First-principles data

1. CaCu<sub>6</sub>Y<sub>2</sub> (10-10) [P6/mmm, #191], 12.5 Å film: r2SCAN avg. NN distance r<sub>NN</sub> 2.591 Å, film thickness measured between the outermost atomic centers 10.50 Å, shortest interatomic distance 2.390 Å
2. AuPdSb<sub>2</sub> (10-10) [P-3m1, #164], 14.7 Å film: r2SCAN avg. NN distance r<sub>NN</sub> 2.737 Å, film thickness measured between the outermost atomic centers 13.20 Å, shortest interatomic distance 2.693 Å
3. In2SbTe [P4/mmm], (110) surface, 6.1 Å film: r2SCAN avg. NN distance r<sub>NN</sub> 2.946 Å, film thickness measured between the outermost atomic centers 3.488 Å, shortest interatomic distance 2.895 Å
4. Ni<sub>2</sub>PtRh (110) [P4mm, #99], 7.5 Å film: PBEsol avg. NN distance r<sub>NN</sub> 2.437 Å, film thickness measured between the outermost atomic centers 5.673 Å, shortest interatomic distance 2.349 Å
5. vanadium(IV) selenide [R3m, #160], two-dimensional crystal, 1 layer: r2SCAN+D3(BJ) avg. NN distance r<sub>NN</sub> 2.490 Å, thickness between the outermost atoms 3.167 Å, cell length a 3.330 Å
6. Cd<sub>2</sub>S<sub>4</sub>SeZn<sub>3</sub> (010) [Imm2, #44], 7.9 Å film: HSE06 avg. NN distance r<sub>NN</sub> 2.362 Å, film thickness measured between the outermost atomic centers 6.431 Å, shortest interatomic distance 2.290 Å
7. ordered Cd<sub>0.4</sub>Zn<sub>0.6</sub>Se (100) [I-4m2, #119], 8.2 Å film: HSE06 avg. NN distance r<sub>NN</sub> 2.476 Å, film thickness measured between the outermost atomic centers 6.864 Å, shortest interatomic distance 2.413 Å
8. Si<sub>2</sub>TaTi<sub>2</sub> (101) [P4/mbm, #127], 9.0 Å film: r2SCAN avg. NN distance r<sub>NN</sub> 2.500 Å, film thickness measured between the outermost atomic centers 8.450 Å, shortest interatomic distance 2.356 Å
9. CaPt<sub>4</sub>Sn<sub>2</sub>Y (11-20) [P-6m2, #187], 9.0 Å film: r2SCAN avg. NN distance r<sub>NN</sub> 2.750 Å, film thickness measured between the outermost atomic centers 7.029 Å, shortest interatomic distance 2.664 Å
10. Nb3WMo6 [P21/m], (010) surface, 6.7 Å film: r2SCAN avg. NN distance r<sub>NN</sub> 2.686 Å, film thickness measured between the outermost atomic centers 4.530 Å, shortest interatomic distance 2.622 Å
11. CaMgYZn, (110) film, about 10 Å thick, with Ba for the outermost Ca: PBEsol avg. NN distance r<sub>NN</sub> 3.046 Å, thickness between the outermost atoms 9.035 Å, minimum distance d<sub>min</sub> from a substitution site to any atom in the rest of the slab 3.391 Å
12. MgHf2In3 [Cmmm], (100) surface, 8.3 Å film: r2SCAN avg. NN distance r<sub>NN</sub> 3.010 Å, film thickness measured between the outermost atomic centers 6.730 Å, shortest interatomic distance 2.974 Å
13. MoTa<sub>3</sub>W<sub>2</sub> (110) [P4/mmm, #123], 4.5 Å film: r2SCAN avg. NN distance r<sub>NN</sub> 2.655 Å, film thickness measured between the outermost atomic centers 2.178 Å, shortest interatomic distance 2.651 Å
14. Mg3Zr4 [P63/m], (0001) surface, 12.4 Å film: r2SCAN avg. NN distance r<sub>NN</sub> 3.052 Å, film thickness measured between the outermost atomic centers 10.27 Å, shortest interatomic distance 2.993 Å
15. Ba<sub>2</sub>CuO<sub>6</sub>U (100) [I4/m, #87], 11.4 Å film: PBEsol avg. NN distance r<sub>NN</sub> 2.090 Å, film thickness measured between the outermost atomic centers 10.61 Å, shortest interatomic distance 1.801 Å
16. Cr<sub>3</sub>Pd<sub>2</sub>, (110)-oriented slab, about 8 Å thick, with Fe for the outermost Cr: PBEsol (remark: doubtful) avg. NN distance r<sub>NN</sub> 2.432 Å, thickness between the outermost atoms 5.840 Å, minimum distance d<sub>min</sub> from a substitution site to any atom in the rest of the slab 2.389 Å